{"formula": "NbRhSi", "sg": "F-43m", "xc": "PBEsol", "B0 [GPa]": 203}
{"formula": "Li₂HgSiSSe₃", "sg": "Cm", "xc": "PET-MAD-S 1.6 (machine-learned potential)", "B0 [GPa]": 38}
{"formula": "CaMgPCl", "sg": "R-3m", "xc": "PET-OMAD-S+D3(BJ) (machine-learned potential)", "B0 [GPa]": 40}
{"formula": "Sr3ZnN2O", "sg": "P4/mmm", "xc": "PBEsol", "B0 [GPa]": 79}
{"formula": "SrZnPtO4", "sg": "P2/m", "xc": "HSE06", "B0 [GPa]": 115}
{"formula": "RbCsS", "sg": "F-43m", "xc": "r2SCAN", "B0 [GPa]": 16}
{"formula": "CuAg₂VTe₄", "sg": "P-42m", "xc": "PET-OMAD-S (machine-learned potential)", "B0 [GPa]": 20}
{"formula": "MnCoPtNi", "sg": "Pmmm", "xc": "HSE06", "B0 [GPa]": 148}